Computed values

compound & space group & case & method & result \\
\hline
trigonal SrCaCd4Sb4 & P-3m1 & - & PET-MAD-S 1.6 (machine-learned potential) & G_VRH 20.98 GPa; Hill Young's modulus EH 53.81 GPa; elastic constant C11 78.19 GPa; elastic constant C12 27.73 GPa; elastic constant C13 23.46 GPa; elastic constant C33 67.01 GPa \\
rock salt HfN(001) surface & Fm-3m & t_film = 9.1 Å & PBE & surface energy 1.50 J/m2 \\
trigonal HfTaNbC3 & P3m1 & Zr-on-Ta substitution, 1 out of 4 & r2SCAN & density of electronic states g(E) within roughly 0.4 eV on either side of the Fermi level 0.261 states/eV per atom \\
monoclinic Y2Sc3InN6 & C2/m & neutral antisite In on the Y sublattice, supercell size: 24 atoms & r2SCAN & average outward displacement of the defect's nearest neighbors -0.004 angstrom; maximum displacement of a host atom from its unrelaxed position 0.058 angstrom \\